First-principles data

Calculations on an O atom (bonded to 1 In and 2 Ga at 1.84 to 2.21 Å) in amorphous InGaZnO4 (cooled at 270 K/ps) (defect-free, quenched sample 3) with r2SCAN meta-GGA (remark: such values missed their lab check; a learned potential made the glass) yield a nuclear quadrupole coupling constant C_Q of ¹⁷O of 6.70 MHz and an asymmetry parameter η of the electric field gradient tensor of 0.32.